Task: estimate the r2SCAN+rVV10 result for LaSc2Te4 (Cmcm).
Answer: electronic DOS at the Fermi energy 0.47 per eV per atom

Q: What does r²SCAN give for Au4Zn2Ga (Cmcm)?
A: The electronic DOS at the Fermi energy is 0.27 per eV per atom.

Q: What does r²SCAN give for Ti3Ta2B6 (Cmmm)?
A: The electronic DOS at the Fermi energy is 0.30 per eV per atom.

Q: What does r2SCAN+rVV10 give for Ba3Pd2Bi4 (C2/m)?
A: The electronic DOS at the Fermi energy is 0.44 per eV per atom.